First-principles data

Compound & Symmetry & Case & Theory & Result \\
\hline
PbPt$_7$ & Fm$\bar{3}$m & (110) plane strained biaxially by -1% & GFN1-xTB (tight binding) & E$_{strained}$ − E$_{unstrained}$ -0.025 meV per atom; ⟨σ$_∥$⟩ (tension positive) -0.424 GPa \\
V$_2$BiGaO$_8$ & P$\bar{1}$ & - & PET-OMAD-S (machine-learned potential) & cell volume per atom 11.4 A^3/atom \\
NiCo$_2$RuGe$_4$ & Pm & - & GGA-PBEsol & magnetic moment per atom 0.11 μ_B/atom \\
theta-Al2Cu & I4/mcm & +2.4% biaxial strain in the (100) plane & GGA-PBEsol & density of electronic states g(E) within roughly 0.2 eV on either side of the Fermi level 0.347 states/eV per atom; E$_{strained}$ − E$_{unstrained}$ 9.547 meV per atom; ⟨σ$_∥$⟩ (tension positive) 4.032 GPa \\